First-principles data

With r2SCAN, we obtain for monoclinic TbHo2BiO3 (C2/m) (temperature: 300) a lattice thermal conductivity along c at 300 K by the Boltzmann equation in r2SCAN of 1.58 W/(m K).
Calculations on cubic Pd3AuH (Pm-3m) with anisotropic Eliashberg theory in PBEsol yield a superconducting temperature by anisotropic Eliashberg theory of 0.0 K.
With r²SCAN+rVV10, we obtain for ZrIBr (C2/m) an electron mass in the lightest direction of 0.42 mₑ, a density-of-states mass of the electrons of 5.06 mₑ, an electrons' distance to the next band at their edge of 0.95 eV, an electrons' least distance to the next band, among the states near their edge of 0.66 eV, a hole mass in the lightest direction of 0.76 mₑ and a hole mass in the heaviest direction of 1.40 mₑ.
Calculations on rhombohedral Pb5I2F8 (R3m) with HSE06 yield a theoretical band gap of 3.7 eV.
Calculations on K2(IO3)(NO3) (R3) with r²SCAN, of the electrons alone, at long wavelengths yield a refractive index of 1.557 and a birefringence of 0.174.
With r²SCAN+rVV10, we obtain for orthorhombic CaInBrCl2 (Cmcm) a theoretical Kane energy of the transition across the least direct gap of 2.88 eV.
With r²SCAN+rVV10, we obtain for monoclinic CuAl2Ge2As5 (C2) (gap: HSE06, wavelength: 589, thickness: 500) a theoretical Kane energy of the transition across the least direct gap of 3.98 eV.
Calculations on tetragonal NaPd2In (I4/mmm) with PBEsol yield a phonon-limited resistivity at 300 K along the best direction of 2.77 μΩ cm, a ratio of the highest to the lowest resistivity by direction of 2.35 and a resistivity at 300 K of a square wire 8 nm wide of 11.0 μΩ cm.